Simulation summary

HSE06 run on Ga vacancy with extra H near the interface of a-HfO₂ deposited on a-InGaZnO₄, 1.0 Å into the amorphous InGaZnO4 from interface 1 (remark: one site in one model; one charge is only metastable; the glass itself may hold the carrier; includes a wider rearrangement of the stack; this method missed its lab check) finished: defect level (0/-1) above EV of a-InGaZnO₄ = 3.59 eV
HISS run on Ga interstitial near the interface of noncrystalline SiO₂ on noncrystalline InGaZnO₄ (model 2), 0.9 Å into the amorphous InGaZnO4 from interface 2, bonded to 5 O at charge +3, bonded to 3 O + 1 Si at charge +1 (remark: one site in one model; one charge is only metastable; not converged with the cell's size; an unsure charge correction; its depth differs with its charge; the same calculation in HSE06 missed its lab check) finished: defect level (+3/+2) above EV of a-InGaZnO₄ = 5.33 eV